First-principles data

IGZO (InGaZnO$_4$) in P2/m, #10, substitutional Se impurity at the O site, Ga and Zn ordered in rows, charge +2, on the O site with 2 Ga at 1.90 Å and 2 Zn at 1.99 to 2.34 Å, atom: Zn with 3 O at 1.84 to 2.01 Å and 1 Se at 2.32 Å, 2.3 Å from the defect / HSE06 ΔSCF on r2SCAN geometries (remark: such values missed their lab check, which had only other elements) / ΔBE(Zn 2p) vs. defect-free bulk: 1.23 eV
a-InGaZnO (In:Ga:Zn = 3:1:1), Zn atom (neighbours O at 1.93, 1.94, 1.99 and 2.06 Å; nearest metal In at 2.96 Å; 2.71 Å from the defect) at interstitial H (charge +1; as a hydroxyl; nearest metals Ga at 2.4 Å, Zn at 2.7 Å, Zn at 2.8 Å, Zn at 2.9 Å and Ga at 3.0 Å) / r2SCAN ΔSCF (remark: not checked against measurements; a learned potential made the glass; without the cell's charged background, about 0.2 eV higher per unit of positive charge) / E$_B$(Zn 2p) − ⟨E$_B$(Zn 2p, defect-free film)⟩: 0.27 eV
a-InGaZnO (In:Ga:Zn = 4:2:3), Zn atom (neighbours O at 1.93, 1.98, 1.99 and 2.02 Å; nearest metal Zn at 3.08 Å), melt-quench model no. 3, without defects / LAK ΔSCF on r2SCAN geometries (remark: not checked against measurements; a learned potential made the glass) / E$_B$(Zn 2p) − ⟨E$_B$(Zn 2p, defect-free film)⟩: -0.36 eV
amorphous ternary oxide containing gallium and zinc in a mole ratio of 1 to 5, Zn atom (neighbours O at 1.89, 1.95 and 2.01 Å; H at 1.64 Å; nearest metal Zn at 3.06 Å; 1.64 Å from the defect) at interstitial H (charge -1; as H on metal; nearest metals Zn at 1.6 Å, Zn at 1.8 Å, Zn at 1.9 Å, Zn at 3.3 Å and Zn at 3.4 Å) / r2SCAN ΔSCF (remark: not checked against measurements; a learned potential made the glass; usually not the lowest form at this charge; without the cell's charged background, about 0.2 eV higher per unit of positive charge) / E$_B$(Zn 2p) − ⟨E$_B$(Zn 2p, defect-free film)⟩: -0.10 eV